First-principles data

| compound | space group | functional | volume [Å³/atom] |
|---|---|---|---|
| CuZnAuSiTe4 | I-4, #82 | HSE06+D3 | 26.6 |
| BaPbV2O7 | P21/c, #14 | r²SCAN+rVV10 | 15.3 |